First-principles data

We ran HSE on MnTlRbBr4 [P21/m, No. 11] and found that its theoretical band gap is 4.6 eV. When Na3VSiO7B [P21/m, No. 11] is calculated with r²SCAN+U, the mean Bader basin volume (Na) is 8.6 Å³, the mean Bader basin volume (V) is 6.9 Å³, the mean Bader basin volume (Si) is 2.8 Å³, the mean Bader basin volume (B) is 1.8 Å³ and the mean Bader basin volume (O) is 16.2 Å³. When In4PdLa [Cmcm, No. 63] is calculated with r²SCAN, the permittivity at 633 nm (ε1) is -10 and the permittivity at 633 nm (ε2) is 22. When Na4TbY3S8 [R-3m] is calculated with r²SCAN (remark: 4f levels left out), the theoretical band gap is 2.7 eV. We ran r²SCAN+rVV10 on CdRb2Br3Cl [Immm, No. 71] and found that its nearest neighbours (Cd–Cl) is 2.61 Å, its nearest neighbours (Cd–Br) is 2.71 Å and its nearest neighbours (Rb–Br) is 3.37 Å. We ran r²SCAN+rVV10 on SiCl2 [Pnma, No. 62] and found that its formation energy is -1.2 eV/atom. When CuNiNb [Immm, No. 71] is calculated with r²SCAN, the resistivity times mean free path along worst axis is 8.67 ×10⁻¹⁶ Ω m². We ran r²SCAN+U on PuBaNaCl6 [P-31c, No. 163] and found that its sizes of spin moments (with spin-orbit coupling, Pu) is 4.56 μB and its net spin moment (with spin-orbit coupling) is 4.85 μB per formula unit. When Sn2Ru2Y2C [C2/m, No. 12] is calculated with r²SCAN, the permittivity at 633 nm (ε1) is 2.8 and the permittivity at 633 nm (ε2) is 15. We ran r²SCAN on Mo2NbTi6 [P-3m1, No. 164] and found that its mean Bader charge (Ti) is 0.72 e, its mean Bader charge (Nb) is -1.61 e and its mean Bader charge (Mo) is -1.35 e. When In2Cd3Cl8 [C2/m, No. 12] is calculated with r²SCAN+rVV10, the energy above hull is 39 meV/atom, the cohesive energy is 2.79 eV/atom and the density is 3.74 g/cm³. We ran r²SCAN on ZnAuLa2 [Pmma, No. 51] and found that its volume is 27 Å³/atom. We ran r²SCAN+U on TiCrY2O6 [P21/c, No. 14] and found that its mean spins with what they induce (Cr) is 3 μB and its mean spins with what they induce (Ti) is 1 μB. When YAgSeS [Cmm2] is calculated with r²SCAN, the electron mass (along c) is 0.27 m_e, the electron mass (along b) is 0.41 m_e and the electron mass (along a) is 0.95 m_e. We ran r²SCAN on Mg2YGeN [P4/mmm, No. 123] and found that its states at the Fermi level per eV per atom of its element (Y 4d) is 0.038, its states at the Fermi level per eV per atom of its element (Ge 4s) is 0.003, its states at the Fermi level per eV per atom of its element (Ge 4p) is 0.11 and its states at the Fermi level per eV per atom of its element (N 2p) is 0.005. When RhYSi2 [Cmcm, No. 63] is calculated with r²SCAN, the colour CIELAB (L*) is 74, the colour CIELAB (a*) is 0.00, the colour CIELAB (b*) is 4 and the colour CIELAB (C*) is 4.